Relaxed structures from a DFT study of interstitial C near the interface of nitrided SiO2 on the polar faces of 4H-SiC

They can include metastable forms and reference structures, such as a clean host or a free molecule. Learned potentials proposed many of the starting structures, and made any amorphous part.

A periodic cell (C84H3N13O62Si122, charge +1, net moment 1 μB), relaxed in HSE06:
284
Lattice="11.0972 0 0 -0.4268 11.089 0 -0.4669 -0.38 26.8402" pbc="T T T"
C 7.977 0.657 0.54
N 7.716 3.96 0.518
C 2.028 2.05 0.714
C 3.27 7.302 0.708
C 0.232 7.997 0.681
C 10.234 2.925 0.798
C 6.645 3.47 0.819
C 6.311 6.533 0.756
N 4.887 1.275 0.932
C 1.174 5.091 0.897
N 8.368 8.777 0.902
N 5.383 9.559 0.891
N 10.524 10.978 0.908
N 4.023 4.306 1
N 9.368 5.955 1.042
N 2.41 10.236 0.96
Si 9.726 1.139 1.329
Si 6.538 1.647 1.348
Si 5.004 7.866 1.31
Si 1.978 8.56 1.348
Si 10.041 9.297 1.308
Si 7.096 9.974 1.27
Si 1.554 0.323 1.371
Si 3.702 2.566 1.388
Si 0.821 3.332 1.441
Si 9.144 4.283 1.448
Si 8.05 7.087 1.426
Si 4.07 10.697 1.393
Si 5.576 4.902 1.479
Si 2.856 5.559 1.468
Si -0.092 6.351 1.516
C 9.678 1.137 3.215
C 6.694 1.858 3.211
C 4.984 7.77 3.217
C 1.983 8.5 3.245
C 10.117 9.243 3.215
C 7.119 10.026 3.19
C 1.566 0.381 3.255
C 3.701 2.586 3.268
C 0.753 3.339 3.303
C 8.844 4.104 3.26
C 5.837 4.82 3.298
C 2.864 5.578 3.327
C 7.972 7.062 3.286
C 4.125 10.718 3.27
C -0.107 6.311 3.356
Si 6.262 0.124 3.89
Si 3.273 0.861 3.908
Si 0.296 1.609 3.896
Si 8.406 2.357 3.859
Si 5.406 3.079 3.899
Si 2.45 3.835 3.937
Si 10.569 4.577 3.943
Si 7.553 5.338 3.902
Si 4.563 6.075 3.935
Si 9.684 7.548 3.926
Si 6.688 8.297 3.877
Si 3.696 8.999 3.892
Si 0.713 9.742 3.888
Si 8.829 10.488 3.854
Si 1.59 6.805 3.957
C 6.269 0.141 5.777
C 3.281 0.873 5.791
C 0.293 1.61 5.778
C 8.401 2.358 5.753
C 5.425 3.091 5.778
C 2.444 3.836 5.807
C 10.544 4.573 5.806
C 7.55 5.322 5.78
C 4.576 6.062 5.804
C 1.585 6.797 5.827
C 9.679 7.542 5.8
C 6.687 8.284 5.774
C 3.703 9.002 5.787
C 0.719 9.738 5.778
C 8.828 10.482 5.751
Si 1.572 0.371 6.405
Si 9.68 1.114 6.386
Si 6.702 1.863 6.411
Si 3.722 2.599 6.417
Si 0.731 3.335 6.416
Si 8.824 4.085 6.4
Si 5.849 4.82 6.422
Si 2.871 5.564 6.433
Si -0.135 6.311 6.423
Si 7.97 7.049 6.419
Si 4.989 7.786 6.431
Si 2 8.519 6.442
Si 10.11 9.263 6.419
Si 7.123 10 6.409
Si 4.132 10.73 6.42
C 1.577 0.367 8.277
C 9.681 1.108 8.261
C 6.702 1.864 8.294
C 3.73 2.604 8.287
C 0.731 3.339 8.287
C 8.82 4.09 8.266
C 5.844 4.821 8.302
C 2.875 5.563 8.299
C -0.141 6.311 8.289
C 7.973 7.043 8.305
C 4.987 7.778 8.311
C 1.999 8.515 8.328
C 10.112 9.263 8.303
C 7.12 9.996 8.295
C 4.134 10.729 8.307
Si -0.124 -0.102 8.933
Si 7.981 0.631 8.929
Si 4.993 1.367 8.937
Si 2.03 2.08 8.886
Si 10.086 2.839 8.86
Si 7.126 3.593 8.932
Si 1.158 5.098 8.893
Si 9.261 5.805 8.932
Si 6.266 6.546 8.944
Si 8.405 8.773 8.937
Si 5.414 9.496 8.947
Si 4.141 4.327 8.951
Si 3.282 7.281 8.963
Si 0.284 8.025 8.956
Si 2.423 10.239 8.959
C 2.041 2.068 10.741
C 10.079 2.837 10.704
C 1.161 5.11 10.746
C -0.115 -0.095 10.832
C 7.983 0.635 10.82
C 4.988 1.367 10.825
C 7.134 3.598 10.82
C 9.266 5.801 10.827
C 6.27 6.545 10.833
C 8.408 8.78 10.824
C 5.408 9.485 10.84
C 4.143 4.329 10.851
C 3.274 7.271 10.86
C 0.272 8.019 10.856
C 2.417 10.232 10.861
Si 0.727 3.336 11.138
Si 9.703 1.146 11.431
Si 6.695 1.874 11.435
Si 8.861 4.064 11.433
Si 7.985 7.048 11.432
Si 7.114 10.001 11.448
Si 1.584 0.397 11.502
Si 3.7 2.601 11.459
Si 5.861 4.822 11.476
Si 2.84 5.541 11.491
Si -0.127 6.277 11.488
Si 4.981 7.752 11.492
Si 1.979 8.496 11.485
Si 10.111 9.283 11.472
Si 4.135 10.728 11.459
C 0.729 3.328 12.859
C 9.722 1.172 13.324
C 6.679 1.886 13.299
C 8.899 4.05 13.346
C 7.995 7.06 13.292
C 7.104 10.011 13.329
C 4.131 10.713 13.344
C 3.683 2.613 13.362
C 5.903 4.832 13.386
C 2.82 5.501 13.423
C -0.133 6.251 13.435
C 4.964 7.721 13.408
C 1.962 8.484 13.364
C 10.106 9.314 13.377
C 1.586 0.418 13.483
Si 6.25 0.163 13.937
Si 0.353 1.84 13.884
Si 8.402 2.358 13.917
Si 2.205 3.735 13.877
Si -0.378 4.381 13.889
Si 7.663 5.332 13.915
Si 3.678 8.983 13.922
Si 8.797 10.556 13.936
Si 3.33 0.89 13.998
Si 5.417 3.128 13.983
Si 9.673 7.583 13.95
Si 6.695 8.266 13.961
Si 4.549 5.96 14.052
Si 1.562 6.732 14.078
Si 0.713 9.743 14.061
C 0.729 3.297 15.172
H 6.71 8.265 15.441
O 7.963 5.454 15.525
O 3.48 8.942 15.542
O 3.637 0.972 15.619
O 8.384 2.191 15.553
O 8.544 10.741 15.568
N 6.296 0.414 15.676
N 5.371 3.104 15.741
O 4.553 5.673 15.689
N 9.504 7.776 15.661
N 0.732 9.426 15.803
N 1.631 6.797 15.854
Si 7.916 0.756 16.18
Si 5.053 1.468 16.281
H 0.712 3.269 16.259
Si 2.126 8.439 16.279
Si 8.996 6.316 16.422
Si 5.017 4.494 16.728
O 10.369 5.443 16.683
Si -0.619 8.773 16.688
Si 0.613 6.258 17.171
O 6.135 5.166 17.702
O 8.239 6.753 17.749
O 0.029 7.682 17.713
O 7.906 0.865 17.758
O 3.931 3.931 17.835
O 2.577 8.437 17.807
O 9.782 9.697 17.816
O 4.906 1.517 17.896
Si 6.893 6.331 18.52
O 1.157 5.656 18.6
Si 4.006 2.586 18.747
O 5.979 7.657 18.692
O 0.3 0.652 18.819
O 2.528 1.986 18.966
Si 10.027 10.475 19.204
Si 7.629 0.37 19.259
Si 2.471 8.849 19.346
O 6.047 10.318 19.315
O 2.083 10.417 19.389
Si 1.736 0.738 19.566
Si 5.542 8.821 19.727
O 9.018 -0.24 19.766
O 7.454 5.789 19.929
Si 0.689 6.37 20.019
O 3.953 8.76 19.965
O 7.413 1.709 20.134
O 10.151 6.196 20.124
O 1.438 7.828 20.082
O 4.634 2.789 20.216
O -0.369 9.818 20.552
Si 8.818 5.491 20.745
O 8.94 3.863 20.856
O 6.203 8.434 21.144
O 1.425 0.869 21.166
Si 7.928 2.684 21.328
O 1.191 5.658 21.397
Si 5.143 2.606 21.73
Si 0.222 10.678 21.815
O 6.563 3.367 21.894
O 7.628 10.385 22.125
O 5.445 1.068 22.166
O 8.585 6.087 22.225
O 8.643 1.805 22.495
Si 6.623 9.186 22.487
O 10.541 0.04 22.77
O 4.016 3.121 22.753
O 1.273 9.918 22.794
Si 8.981 0.296 22.971
Si 1.296 5.762 22.997
O 5.359 9.812 23.27
O 7.356 8.137 23.427
Si 5.3 0.228 23.535
O 1.856 4.357 23.537
Si 7.752 6.59 23.486
O 2.333 6.905 23.464
O 6.418 5.694 23.696
O -0.082 6.082 23.772
O 3.746 0.197 23.887
Si 3.21 3.658 24.027
Si 2.046 10.35 24.151
O 8.618 -0.052 24.537
O 4.578 7.319 24.674
O 6.154 0.866 24.79
O 4.215 4.675 24.791
Si 5.293 5.874 24.822
O 8.65 6.536 24.814
Si 2.983 7.519 24.794
O 2.551 9.046 24.938
O 1.534 0.132 25.133
O 2.692 2.534 25.076
Si 10.131 6.045 25.12
O 0.003 2.18 25.183
O 8.342 2.285 25.364
Si 7.627 0.805 25.487
O 9.955 4.463 25.504
Si 1.464 1.653 25.668
Si 9.789 2.888 25.809
O 2.552 6.71 26.148
O -0.278 7.141 26.148
O 6.087 5.891 26.229
H 0.769 4.733 26.649

A periodic cell (C84H3N13O62Si122, charge +1, net moment 1 μB), relaxed in HSE06:
284
Lattice="11.0972 0 0 -0.4268 11.089 0 -0.4669 -0.38 26.8402" pbc="T T T"
C 7.963 0.579 0.637
C 2.053 2.044 0.705
N 7.241 3.475 0.743
C 6.382 6.476 0.735
C 3.31 7.267 0.69
C 0.245 7.962 0.692
C 10.176 2.924 0.778
C 1.262 5.034 0.888
N 8.406 8.74 0.922
N 5.429 9.516 0.9
N 10.562 10.945 0.906
N 5.035 1.329 0.951
N 4.231 4.244 0.956
N 9.309 5.802 1.027
N 2.477 10.224 0.956
Si 9.749 1.095 1.299
Si 5.049 7.813 1.292
Si 10.075 9.267 1.335
Si 7.122 9.926 1.322
Si 1.601 0.302 1.36
Si 6.69 1.748 1.439
Si 3.781 2.551 1.371
Si 0.815 3.303 1.44
Si 5.848 4.767 1.39
Si 2.979 5.495 1.436
Si 8.088 7.04 1.422
Si 2.023 8.531 1.356
Si 4.158 10.702 1.388
Si 8.923 4.132 1.475
Si -0.097 6.248 1.472
C 1.604 0.353 3.248
C 9.708 1.108 3.207
C 5.026 7.731 3.203
C 2.024 8.472 3.243
C 10.152 9.217 3.231
C 7.153 9.982 3.224
C 6.74 1.838 3.273
C 3.74 2.56 3.258
C 0.773 3.306 3.297
C 8.857 4.053 3.306
C 5.919 4.763 3.251
C 2.923 5.531 3.297
C -0.081 6.27 3.321
C 8.01 7.02 3.288
C 4.17 10.699 3.265
Si 6.299 0.095 3.906
Si 3.31 0.838 3.902
Si 0.326 1.575 3.892
Si 8.447 2.319 3.909
Si 5.445 3.057 3.91
Si 2.482 3.8 3.92
Si 10.59 4.542 3.931
Si 7.592 5.3 3.928
Si 4.624 6.023 3.895
Si 1.629 6.762 3.921
Si 9.722 7.514 3.92
Si 6.727 8.256 3.886
Si 3.74 8.969 3.881
Si 0.751 9.714 3.888
Si 8.865 10.459 3.865
C 6.3 0.115 5.79
C 3.315 0.849 5.788
C 0.324 1.582 5.777
C 8.439 2.327 5.787
C 5.456 3.071 5.787
C 2.473 3.809 5.795
C 10.573 4.547 5.8
C 7.581 5.296 5.799
C 4.617 6.028 5.779
C 1.618 6.765 5.801
C 9.714 7.513 5.797
C 6.721 8.253 5.78
C 3.74 8.975 5.779
C 0.754 9.713 5.777
C 8.861 10.458 5.761
Si 1.605 0.347 6.404
Si 9.716 1.086 6.403
Si 6.731 1.838 6.424
Si 3.751 2.576 6.416
Si 0.761 3.311 6.411
Si 8.859 4.061 6.412
Si 5.879 4.797 6.429
Si 2.906 5.537 6.415
Si -0.1 6.283 6.416
Si 8.005 7.024 6.427
Si 5.022 7.754 6.423
Si 2.034 8.489 6.43
Si 10.143 9.236 6.419
Si 7.155 9.973 6.415
Si 4.163 10.703 6.421
C 1.605 0.347 8.278
C 9.711 1.086 8.273
C 6.727 1.845 8.305
C 3.755 2.586 8.287
C 0.758 3.32 8.285
C 8.849 4.072 8.276
C 5.87 4.803 8.309
C 2.904 5.544 8.289
C -0.11 6.291 8.285
C 8.003 7.025 8.312
C 5.013 7.755 8.308
C 2.027 8.493 8.321
C 10.14 9.242 8.305
C 7.147 9.976 8.301
C 4.16 10.708 8.31
Si -0.095 -0.122 8.937
Si 8.006 0.612 8.936
Si 5.017 1.349 8.941
Si 2.056 2.062 8.887
Si 10.114 2.821 8.865
Si 7.152 3.576 8.939
Si 1.187 5.08 8.888
Si 9.291 5.789 8.935
Si 6.293 6.528 8.949
Si 8.433 8.755 8.942
Si 5.44 9.476 8.948
Si 4.166 4.31 8.951
Si 3.308 7.262 8.96
Si 0.313 8.005 8.955
Si 2.45 10.218 8.958
C 2.063 2.057 10.743
C 10.102 2.825 10.708
C 1.184 5.099 10.745
C -0.092 -0.108 10.835
C 8.004 0.623 10.828
C 5.008 1.355 10.83
C 7.155 3.587 10.827
C 9.29 5.791 10.831
C 6.291 6.533 10.839
C 8.43 8.769 10.83
C 5.429 9.471 10.844
C 4.164 4.318 10.855
C 3.295 7.259 10.862
C 0.295 8.007 10.858
C 2.439 10.218 10.863
Si 0.749 3.325 11.141
Si 9.726 1.134 11.433
Si 6.714 1.863 11.441
Si 8.884 4.055 11.435
Si 8.007 7.038 11.436
Si 1.605 0.385 11.502
Si 3.721 2.591 11.463
Si 5.881 4.811 11.482
Si 2.859 5.531 11.494
Si -0.103 6.267 11.492
Si 5 7.74 11.498
Si 1.999 8.486 11.489
Si 10.133 9.272 11.476
Si 7.134 9.99 11.455
Si 4.156 10.715 11.462
C 0.747 3.325 12.863
C 9.74 1.167 13.326
C 6.694 1.881 13.307
C 8.918 4.048 13.345
C 8.012 7.055 13.297
C 7.119 10.006 13.339
C 4.149 10.707 13.348
C 3.7 2.609 13.367
C 5.918 4.826 13.395
C 2.833 5.499 13.429
C -0.115 6.249 13.444
C 4.977 7.716 13.417
C 1.975 8.483 13.372
C 10.121 9.311 13.38
C 1.601 0.413 13.482
Si 6.265 0.16 13.948
Si 0.37 1.837 13.886
Si 8.42 2.357 13.91
Si 2.221 3.731 13.882
Si -0.36 4.378 13.892
Si 7.678 5.327 13.919
Si 3.69 8.98 13.931
Si 8.812 10.554 13.942
Si 3.344 0.884 13.995
Si 5.432 3.124 13.997
Si 9.689 7.583 13.957
Si 6.711 8.259 13.968
Si 4.561 5.954 14.058
Si 1.579 6.736 14.091
Si 0.722 9.745 14.068
C 0.743 3.295 15.176
H 6.726 8.254 15.447
O 8.402 2.204 15.546
O 7.974 5.449 15.529
O 3.643 0.964 15.616
O 3.481 8.953 15.551
O 8.557 10.751 15.575
N 6.308 0.422 15.691
O 4.545 5.665 15.695
N 9.512 7.787 15.668
N 5.373 3.104 15.762
N 0.725 9.448 15.816
N 1.641 6.821 15.87
Si 7.933 0.776 16.179
Si 5.049 1.465 16.292
H 0.725 3.267 16.264
Si 2.125 8.47 16.3
Si 8.996 6.327 16.422
Si 4.998 4.494 16.748
O 10.37 5.463 16.701
Si -0.631 8.798 16.706
Si 0.615 6.284 17.177
O 6.088 5.207 17.731
O 8.213 6.777 17.73
O 0.037 7.71 17.722
O 7.95 0.925 17.756
O 3.902 3.916 17.843
O 2.58 8.519 17.829
O 4.848 1.504 17.902
O 9.743 9.69 17.855
Si 6.85 6.408 18.497
O 1.164 5.693 18.607
O 5.949 7.75 18.626
Si 3.939 2.565 18.753
O 0.217 0.643 18.891
O 2.45 1.986 19.003
Si 7.579 0.439 19.237
O 5.95 10.437 19.225
Si 9.929 10.469 19.256
Si 2.479 8.902 19.379
O 2.044 10.451 19.475
Si 1.654 0.748 19.638
Si 5.549 8.919 19.675
O 8.899 -0.268 19.809
O 7.408 5.952 19.937
Si 0.689 6.426 20.011
O 3.971 8.806 19.996
O 7.381 1.779 20.115
O 10.149 6.282 20.114
O 1.434 7.882 20.091
O 4.569 2.743 20.222
O -0.512 9.832 20.635
Si 8.786 5.614 20.71
O 8.86 3.985 20.753
O 6.396 8.622 21.019
O 1.307 0.871 21.236
Si 7.859 2.821 21.264
O 1.218 5.708 21.374
Si 5.08 2.641 21.741
O 6.476 3.459 21.836
Si 0.044 10.715 21.893
O 8.578 6.173 22.207
O 5.44 1.139 22.251
O 8.623 2.046 22.465
Si 6.576 9.272 22.468
O 7.455 10.619 22.467
O 3.929 3.176 22.728
O 10.393 0.16 22.862
O 1.033 9.873 22.866
Si 1.335 5.878 22.965
O 5.123 9.707 23.028
Si 8.877 0.601 23.122
O 2.455 6.949 23.426
O 7.314 8.216 23.405
Si 5.139 0.115 23.457
Si 7.744 6.67 23.471
O 1.8 4.459 23.566
O 3.565 0.18 23.698
O 6.409 5.774 23.671
O -0.032 6.353 23.681
Si 3.152 3.723 24.017
Si 1.907 10.345 24.142
O 8.555 0.699 24.737
O 5.932 0.453 24.847
O 4.199 4.724 24.755
Si 5.302 5.9 24.824
O 8.685 6.597 24.772
O 4.612 7.369 24.791
Si 3.008 7.563 24.805
O 2.512 9.08 24.93
O 2.622 2.582 25.045
Si 10.216 6.237 25.045
O 1.45 0.18 25.13
O -0.08 2.282 25.213
O 10.284 4.675 25.483
O 8.152 3.398 25.585
Si 7.243 0.855 25.698
Si 1.396 1.706 25.66
Si 9.816 3.178 25.86
O 2.529 6.73 26.13
O -0.262 7.311 26.115
C 7.167 2.686 26.174
O 6.149 5.826 26.201
H 0.853 4.683 26.642

A periodic cell (C84H3N13O62Si122), relaxed in HSE06:
284
Lattice="11.0972 0 0 -0.4268 11.089 0 -0.4669 -0.38 26.8402" pbc="T T T"
C 8.016 0.657 0.571
C 2.057 2.049 0.726
C 3.318 7.275 0.714
C 0.203 7.92 0.689
C 10.164 2.906 0.841
C 6.322 6.577 0.76
C 1.223 5.043 0.885
N 8.394 8.767 0.903
N 5.42 9.556 0.901
N 10.566 10.946 0.92
N 5.034 1.355 0.971
N 4.174 4.246 1.032
N 9.245 5.788 1.036
N 2.468 10.232 0.964
N 7.199 3.495 1.121
Si 9.753 1.104 1.337
Si 5.891 4.703 1.346
Si 5.035 7.865 1.343
Si 2.004 8.53 1.338
Si 10.063 9.269 1.319
Si 7.124 9.985 1.283
Si 1.597 0.309 1.372
Si 6.723 1.839 1.418
Si 3.776 2.563 1.405
Si 8.054 7.062 1.395
Si 4.155 10.746 1.399
Si 0.793 3.311 1.452
Si 8.819 4.08 1.502
Si 2.957 5.489 1.455
Si -0.155 6.224 1.487
C 9.701 1.106 3.236
C 5.003 7.757 3.232
C 2.003 8.472 3.235
C 10.137 9.214 3.224
C 7.144 10.001 3.207
C 1.594 0.358 3.262
C 6.727 1.807 3.295
C 3.729 2.56 3.29
C 0.768 3.312 3.315
C 5.875 4.793 3.27
C 2.894 5.544 3.315
C -0.108 6.265 3.333
C 7.979 7.03 3.271
C 4.154 10.705 3.279
C 8.867 4.063 3.351
Si 6.288 0.103 3.913
Si 3.301 0.844 3.914
Si 0.318 1.582 3.901
Si 8.425 2.323 3.918
Si 5.448 3.067 3.905
Si 2.474 3.805 3.931
Si 7.562 5.297 3.92
Si 4.609 6.027 3.901
Si 1.604 6.765 3.92
Si 9.695 7.511 3.908
Si 6.712 8.273 3.877
Si 3.717 8.982 3.885
Si 0.735 9.716 3.881
Si 8.852 10.462 3.863
Si 10.573 4.539 3.951
C 6.287 0.107 5.804
C 3.303 0.848 5.803
C 0.315 1.585 5.789
C 8.428 2.325 5.803
C 5.448 3.071 5.795
C 2.463 3.812 5.809
C 10.569 4.548 5.822
C 7.569 5.302 5.804
C 4.597 6.037 5.792
C 1.6 6.77 5.806
C 9.696 7.513 5.794
C 6.709 8.258 5.779
C 3.72 8.979 5.786
C 0.739 9.713 5.777
C 8.849 10.456 5.765
Si 1.594 0.347 6.404
Si 9.705 1.086 6.402
Si 6.719 1.835 6.422
Si 3.744 2.578 6.415
Si 0.753 3.312 6.417
Si 8.847 4.063 6.409
Si 5.866 4.8 6.422
Si 2.892 5.542 6.415
Si -0.115 6.284 6.415
Si 7.99 7.024 6.42
Si 5.007 7.758 6.417
Si 2.018 8.491 6.428
Si 10.129 9.234 6.412
Si 7.142 9.973 6.416
Si 4.152 10.703 6.424
C 1.595 0.343 8.282
C 9.702 1.082 8.277
C 6.718 1.842 8.309
C 3.746 2.583 8.291
C 0.749 3.316 8.295
C 8.839 4.07 8.28
C 5.86 4.802 8.309
C 2.891 5.544 8.293
C -0.122 6.292 8.288
C 7.993 7.024 8.311
C 5.004 7.757 8.308
C 2.016 8.492 8.323
C 10.131 9.239 8.305
C 7.14 9.973 8.306
C 4.15 10.705 8.316
Si -0.105 -0.126 8.934
Si 7.998 0.609 8.933
Si 5.009 1.346 8.938
Si 2.048 2.058 8.885
Si 10.104 2.818 8.863
Si 7.143 3.574 8.932
Si 4.156 4.308 8.944
Si 1.176 5.078 8.885
Si 9.279 5.786 8.93
Si 6.284 6.527 8.94
Si 8.424 8.752 8.938
Si 5.432 9.474 8.944
Si 3.3 7.26 8.953
Si 0.303 8.003 8.951
Si 2.44 10.215 8.954
C 2.056 2.05 10.744
C 10.094 2.819 10.71
C 1.175 5.093 10.744
C -0.099 -0.114 10.836
C 7.998 0.617 10.827
C 5.002 1.349 10.829
C 7.149 3.582 10.824
C 9.282 5.785 10.829
C 6.285 6.529 10.834
C 8.425 8.763 10.829
C 5.424 9.467 10.842
C 4.157 4.313 10.85
C 3.29 7.254 10.857
C 0.288 8.002 10.857
C 2.432 10.212 10.862
Si 0.742 3.318 11.135
Si 9.719 1.128 11.43
Si 6.71 1.858 11.432
Si 8.876 4.048 11.431
Si 8 7.032 11.428
Si 7.13 9.983 11.447
Si 1.599 0.379 11.497
Si 3.714 2.585 11.454
Si 5.875 4.806 11.47
Si 2.854 5.525 11.482
Si -0.111 6.26 11.482
Si 4.996 7.735 11.486
Si 1.994 8.479 11.479
Si 10.127 9.266 11.471
Si 4.15 10.71 11.453
C 0.742 3.315 12.858
C 9.736 1.158 13.328
C 6.692 1.872 13.298
C 8.912 4.038 13.347
C 8.007 7.046 13.291
C 7.118 9.996 13.332
C 4.145 10.698 13.341
C 3.696 2.6 13.36
C 5.914 4.819 13.382
C 2.831 5.488 13.416
C -0.12 6.238 13.434
C 4.976 7.708 13.405
C 1.974 8.471 13.362
C 10.119 9.301 13.379
C 1.599 0.404 13.481
Si 6.263 0.149 13.93
Si 0.367 1.828 13.882
Si 8.415 2.347 13.911
Si 2.219 3.722 13.873
Si -0.364 4.369 13.886
Si 7.673 5.319 13.912
Si 9.686 7.57 13.945
Si 3.691 8.969 13.917
Si 8.809 10.544 13.939
Si 3.342 0.876 13.988
Si 5.43 3.116 13.976
Si 4.559 5.948 14.039
Si 6.707 8.251 13.958
Si 1.574 6.72 14.069
Si 0.725 9.731 14.056
C 0.743 3.287 15.171
H 6.72 8.246 15.438
O 8.395 2.187 15.549
O 7.961 5.445 15.525
O 3.491 8.929 15.538
O 3.645 0.96 15.609
O 8.551 10.737 15.573
N 6.306 0.404 15.67
N 5.383 3.097 15.737
O 4.551 5.664 15.678
N 9.511 7.77 15.656
N 1.638 6.788 15.847
N 0.742 9.419 15.8
Si 7.921 0.756 16.177
Si 5.062 1.457 16.266
H 0.728 3.259 16.259
Si 2.136 8.43 16.274
Si 8.988 6.318 16.418
Si 5.018 4.49 16.715
O 10.358 5.442 16.686
Si -0.612 8.77 16.68
Si 0.613 6.252 17.154
O 6.111 5.193 17.697
O 8.212 6.775 17.73
O 0.039 7.679 17.703
O 7.892 0.896 17.754
O 3.932 3.921 17.818
O 2.595 8.436 17.801
O 9.783 9.683 17.813
O 4.9 1.498 17.877
Si 6.86 6.372 18.502
O 1.158 5.661 18.586
Si 3.991 2.565 18.713
O 5.954 7.703 18.684
O 0.268 0.663 18.789
O 2.498 1.99 18.898
Si 10.005 10.484 19.191
Si 7.608 0.401 19.255
Si 2.462 8.868 19.334
O 6.01 10.363 19.305
O 2.06 10.432 19.352
Si 1.709 0.753 19.524
O 8.987 -0.247 19.735
Si 5.527 8.863 19.733
O 7.406 5.847 19.922
O 10.104 6.228 20.025
Si 0.645 6.407 19.974
O 3.937 8.788 19.981
O 7.405 1.734 20.139
O 1.412 7.856 20.054
O 4.616 2.725 20.181
O -0.393 9.859 20.553
Si 8.789 5.542 20.701
O 8.866 3.917 20.835
O 1.411 0.913 21.12
O 6.23 8.504 21.139
Si 7.868 2.736 21.333
O 1.087 5.708 21.366
Si 5.077 2.562 21.713
Si 0.196 10.745 21.802
O 6.473 3.377 21.884
O 7.619 10.513 22.106
O 5.432 1.052 22.191
O 8.626 6.169 22.173
O 8.613 1.911 22.515
Si 6.674 9.271 22.471
O 3.852 3.005 22.649
O 10.523 0.149 22.744
O 1.245 9.985 22.775
Si 8.966 0.403 22.99
Si 1.149 5.76 22.97
O 5.409 9.828 23.29
O 1.658 4.299 23.402
Si 7.772 6.683 23.413
O 7.509 8.259 23.377
O 6.357 5.897 23.46
O 2.167 6.895 23.485
Si 5.308 0.226 23.577
O -0.226 6.082 23.739
O 3.756 0.144 23.931
Si 3.062 3.682 23.869
Si 1.994 10.382 24.16
O 4.026 4.902 24.296
O 4.469 7.497 24.433
O 8.616 0.035 24.544
Si 5.144 6.036 24.487
O 6.145 0.873 24.822
O 8.532 6.469 24.812
Si 2.88 7.55 24.762
O 2.638 2.642 25.044
O 2.359 9.04 24.958
O 1.507 0.213 25.102
Si 10.045 6.028 25.124
O -0.036 2.211 25.241
O 8.281 2.351 25.401
Si 7.611 0.853 25.54
O 9.933 4.466 25.528
Si 1.45 1.718 25.687
Si 9.736 2.901 25.874
O 2.683 6.69 26.133
O -0.338 7.121 26.128
C 5.698 5.664 26.241
O 5.612 4.418 26.262
H 0.794 4.668 26.636
